First-principles data

r2SCAN gives Ag at the fcc Cu Σ9 (114)[1-10] symmetric tilt GB (most stable site, solute coverage of 1 atom per 1.08 nm²) a distance from the Ag solute to the nearest Cu atom of 2.60 Å, a net Bader charge of the Ag solute of -0.11 e and a volume of the Voronoi polyhedron around the Ag solute of 13.6 Å^3.